| Compound | Case | Method | Remark | Result |
|---|---|---|---|---|
| isolated slab with 7 metal-atom layers built from bulk P21/c ZrO2 in the (100) orientation | bare | HSE06 on r²SCAN+rVV10 geometries | this method missed its lab check; the k-mesh can miss a band edge | bulk-based ionization potential (IP) of the surface with higher E_vac 8.52 eV; IP (bulk VBM, lower-vacuum-level side) 8.20 eV |
| free-standing cubic (P-43m) HfO2(111) slab with 5 cation layers | in-plane lattice relaxed, with areas as cut, bare, held to its symmetry | one-shot HSE06 on r²SCAN+rVV10 orbitals and geometries | not checked against measurements; keeps its phase only while its symmetry is held; the k-mesh can miss a band edge | surface ionization potential on the side where the vacuum level lies higher 8.30 eV; surface ionization potential on the side where the vacuum level lies lower 7.71 eV; electron affinity of the surface with the higher vacuum level 2.48 eV; electron affinity (E_vac − E_C), lower-E_vac surface 1.89 eV; calculated electronic band gap (counting any surface states) 5.8 eV |
| vacuum-separated Hf0.5Zr0.5O2 (001) slab containing 5 cation planes and constructed from the nonpolar orthorhombic structure (space group Pbcn) | indexed on a 5.0 × 5.7 × 5.2 Å cell, Hf and Zr in alternate planes, bare | one-shot HSE06 on r²SCAN+rVV10 orbitals and geometries | this method missed its lab check; the k-mesh can miss a band edge | IP (bulk VBM, average of both sides) 8.23 eV |